[PET-MAD-S 1.6 (machine-learned potential)] orthorhombic Ga4Al3P4As3 in Imm2, no. 44, Vac_{P}⁰ (site 1 of 4), 28-atom simulation cell, with respect to the elemental phases: defect formation enthalpy ΔHf = 4.2 eV
[r2SCAN+SOC] monoclinic Ta4WC2N3 in Cm, no. 8, Vac_{N}⁰ (site 2 of 3), 30-atom simulation cell, with respect to the elemental phases (remark: doubtful: it includes the strain energy of another functional's geometry): defect formation enthalpy ΔHf = 3.9 eV
[HSE06 hybrid DFT] trigonal HfTiInN in P-3m1, no. 164, Hf_{Ti}⁰, 32-atom simulation cell, with respect to the elemental phases (remark: doubtful: it includes the strain energy of another functional's geometry): defect formation enthalpy ΔHf = 0.2 eV
[DFT-LDA] tetragonal NbWGeSi3 in P4mm, no. 99, W_{Nb}⁰, 24-atom simulation cell, with respect to the elemental phases (remark: doubtful: it includes the strain energy of another functional's geometry): defect formation enthalpy ΔHf = 0.7 eV
[HSE06 hybrid DFT] Ta2NbRu in Fm-3m, neutral Ru vacancy, 32-atom cell, from the pure elements (remark: doubtful: it includes the strain energy of another functional's geometry): defect formation enthalpy ΔHf = 5.6 eV
[r2SCAN+rVV10] orthorhombic Fe3Co7Pd2 in Pmmm, no. 47, Pd_{Fe}⁰ (next to 8 Co and 4 Fe), 36-atom simulation cell, with respect to the elemental phases (remark: doubtful: it includes the strain energy of another functional's geometry): defect formation enthalpy ΔHf = 0.1 eV
[DFT (PBEsol)] hexagonal ordered Hf0.25Zr0.75N in P-6m2, no. 187, Vac_{N}⁰ (next to 6 Zr), 32-atom simulation cell, with respect to the elemental phases: defect formation enthalpy ΔHf = 3.6 eV
[r2SCAN+SOC] tetragonal Ba2IrPtGe in P4/nmm, no. 129, Vac_{Pt}⁰, 30-atom simulation cell, with respect to the elemental phases: defect formation enthalpy ΔHf = 1.0 eV
[r2SCAN+D4] cubic Fr2AgInCl6 in Fm-3m, no. 225, Vac_{In}⁰, 40-atom simulation cell, with respect to the elemental phases: defect formation enthalpy ΔHf = 5.6 eV
[DFT (PBEsol)] monoclinic Ge2SiC in Pm, no. 6, C_{i}⁰, 24-atom simulation cell, with respect to the elemental phases: defect formation enthalpy ΔHf = 2.8 eV
[HSE06 hybrid DFT] rhombohedral Zr6BI12 in R-3, no. 148, Zr_{I}⁰ (3-fold site), 38-atom simulation cell, with respect to the elemental phases (remark: doubtful: it includes the strain energy of another functional's geometry): defect formation enthalpy ΔHf = 4.8 eV
[r2SCAN+D3(BJ)] tetragonal YRuIrSi2 in I-4m2, no. 119, Vac_{Y}⁰, 25-atom simulation cell, with respect to the elemental phases: defect formation enthalpy ΔHf = 5.3 eV
[r2SCAN meta-GGA] Li4NbFe3O12 in P2, neutral Li vacancy (site 4 of 4), 40-atom cell, from the pure elements (remark: not the ground state): defect formation enthalpy ΔHf = 5.2 eV
[N12] monoclinic FeCoNiB3 in Cm, no. 8, Vac_{Ni}⁰ (site 1 of 2), 36-atom simulation cell, with respect to the elemental phases (remark: doubtful: it includes the strain energy of another functional's geometry): defect formation enthalpy ΔHf = 2.7 eV
[DFT (PBEsol)] triclinic HfCu8In3 in P1, no. 1, Vac_{In}⁰ (next to 12 Cu, 3 Hf and 1 In), 36-atom simulation cell, with respect to the elemental phases: defect formation enthalpy ΔHf = 1.4 eV
[HSE06 hybrid DFT] Ba3SrTa2O9 in P63/m, neutral Ta vacancy, 30-atom cell, from the pure elements (remark: doubtful: it includes the strain energy of another functional's geometry): defect formation enthalpy ΔHf = 17.8 eV